DFT results

Task: estimate the HISS result for an O vacancy near the interface of SiO<sub>2</sub> on the polar faces of GaN (1.8 Å into the amorphous SiO2 from interface 2, the N face, (000-1), of GaN against SiO2, at a site bonded to 1 Ga + 1 Si) (remark: one site in one model; shallow levels aren't counted; the defect moves or rebonds away from this site).
Answer: stable defect charge at E<sub>F</sub> − E<sub>V</sub> = 0, with E<sub>V</sub> that of GaN 2 e and q(E<sub>F</sub> = E<sub>CBM</sub>), GaN 0.00 e

Q: What does DFT-HSE06 give for H_i near the Al<sub>2</sub>O<sub>3</sub>/GaN(0001) interface (0.6 Å into amorphous Al<sub>2</sub>O<sub>3</sub> from interface 1, Ga face (0001) of GaN against Al<sub>2</sub>O<sub>3</sub>, bonded to 1 O at charge +1 and to 1 Al at charge -1) (remark: one site in one model; shallow levels aren't counted; its depth differs with its charge)?
A: The stable defect charge at E<sub>F</sub> − E<sub>V</sub> = 0, with E<sub>V</sub> that of GaN is 1 e and the q(E<sub>F</sub> = E<sub>CBM</sub>), GaN is -1 e.